First-principles data

Calculations on ZnPt5Ta4(101) surface (space group P4/mmm) (11.1 Å film) with HISS (remark: doubtful: it includes the strain energy of another functional's geometry) yield a surface energy per unit area of 2.86 J/m².

With HSE, we obtain for ZnSrOTe(100) surface (space group Cmc21) (6.4 Å film) a surface energy per unit area of 0.41 J/m².

Calculations on FeScC2(100) surface (space group P4/nmm) (5.0 Å film) with GGA-PBEsol yield a surface energy per unit area of 2.46 J/m².

With WC, we obtain for Ni2W(10-10) surface (space group P6/mmm) (7.0 Å film) (remark: doubtful: it includes the strain energy of another functional's geometry) a surface energy per unit area of 3.03 J/m².

With GGA-PBEsol, we obtain for IrZrP(100) surface (space group Pnma) (13.0 Å film) a surface energy per unit area of 2.69 J/m².

With optB88-vdW, we obtain for BiAgBaS3(100) surface (space group P21/m) (8.2 Å film) (remark: doubtful: it includes the strain energy of another functional's geometry) a surface energy per unit area of 0.62 J/m².

Calculations on Ga6NiCo5(010) surface (space group Cmmm) (18.1 Å film) with SOGGA (remark: doubtful: it includes the strain energy of another functional's geometry) yield a surface energy per unit area of 1.76 J/m².

Calculations on the (10-10) surface of ScZr2N3 (space group P-3m1) (11.1 Å film) with optB86b-vdW (remark: doubtful: it includes the strain energy of another functional's geometry) yield a surface energy per unit area of 3.37 J/m².